CrCu$_2$O$_5$ (I4$_1$/a) / r2SCAN / largest local moment 0.57 μ_B / magnetization 0.00 T / magnetic energy difference ΔE = E$_{other}$ − E$_{FM}$ (lowest-energy other order) -19 meV per magnetic atom